At the r2SCAN shifted to the HSE06 gap level, InGaSnO₅ (space group No. 10) shows a photon energy hν at the 1 per micron onset of direct absorption of 3.76 eV, a calculated energy difference ΔE (absorption onset minus band gap) of 0.51 eV, a photon energy hν at the 10 per micron onset of direct absorption of 4.74 eV, a direct absorption coefficient at 589 nm of 0.00 per μm and a η_max of an ideal 0.5 μm thick solar cell (direct transitions only) of 1.0 %.
At the DFT (r2SCAN) level, La2NiAs2 (space group P63/mmc) shows a volume-specific absorption cross-section σ_abs/V of a small sphere in H₂O (400–700 nm) of 14 μm²/μm³ and a volume-specific absorption cross-section σ_abs/V of a small sphere in H₂O (700–1350 nm) of 4.2 μm²/μm³.
At the DFT (r2SCAN) level, TaMnZn (space group No. 166) shows a net magnetic moment μ of 0.0 Bohr magnetons per atom.
At the DFT (r2SCAN) level, Mg₂NiGa₆ (space group No. 12) shows an average Bader charge of Mg of 1.59 e, an average Bader charge of Ni of -0.74 e and an average Bader charge of Ga of -0.41 e.
At the DFT (r2SCAN) level, Ba₄InGa₃ (space group No. 25) shows a V_zz at the In nucleus of -4.91 ×10²¹ V/m², an In quadrupolar asymmetry parameter η_Q of 0.06, an absolute value of eQV_zz/h at the indium nucleus of 91.7 MHz and a frequency of the uppermost In NQR line of 15.3 MHz.
According to DFT (r2SCAN), Ca₂PdAu₆ (space group No. 164) has a ħω_p (intraband, unscreened) of 4.29 eV, a localised surface plasmon Q factor (−ε_1/ε_2) for 633 nm light of 0.35, a solar absorptance α_s (opaque) of 36 %, a luminous transmittance of a 10 nm thick film of 28 %, a spectral width of the indefinite-permittivity range of 0.00 eV and a ⟨ε_2^inter⟩ (800–2500 nm) of 45.
At the DFT (r2SCAN) level, La2Rh3Ir (space group R-3m) shows a ⟨ε_2^inter⟩ (800–2500 nm) of 56.
At the r2SCAN shifted to the HSE06 gap level, NaGd₂RuO₆ (space group No. 14) shows a n (λ = 589 nm, E at 9° to c) of 2.31, a refractive index at 589 nm nearly parallel to a* of 2.36 and a b-axis refractive index at 589 nm of 2.38.
According to DFT (r2SCAN), the 119Sn Mössbauer spectrum of Sr₅Ga₂Al₃Sn (space group No. 187) has a δ_IS (Sn, rel. to CaSnO₃ or SnO₂) of 1.89 mm/s and a quadrupole splitting ΔE_Q of Sn of -0.03 mm/s.
According to DFT (r2SCAN), FeSn₄ (space group No. 139) has a Fe 3d partial density of states at the Fermi level per eV per Fe atom of 0.57, a Sn 5s partial density of states at the Fermi level per eV per Sn atom of 0.059 and a Sn 5p partial density of states at the Fermi level per eV per Sn atom of 0.24.
According to DFT (r2SCAN), BaPdPt (space group No. 74) has an average Bader charge of Ba of 1.21 e, an average Bader charge of Pd of -0.43 e and an average Bader charge of Pt of -0.78 e.
According to DFT (r2SCAN), Zr₂Ga₂Al (space group No. 12) has a stiffness matrix element C46 of -5.2 GPa.
According to r2SCAN+rVV10, IrOCl₃ (space group No. 136) has a minimum Ir–O interatomic distance of 1.83 angstrom and a minimum Ir–Cl interatomic distance of 2.29 angstrom.
At the DFT (r2SCAN) level, Ca₄In₂N (space group No. 141) shows a calculated E_g of 0.0 eV.
According to r2SCAN+rVV10, YPuTe₂ (space group No. 166) has a magnitude of m_s(Pu) with SOC of 5.16 Bohr magnetons and a total spin moment M_spin with spin–orbit coupling (SOC) of 5.65 μB per formula unit.
At the DFT (r2SCAN) level, ZnCm2TiO6 (space group P21/c) shows an average Bader charge of Zn of 1.36 e, a mean net Bader charge per curium atom of 2.13 e, an average Bader charge of Ti of 2.31 e and an average Bader charge of O of -1.32 e.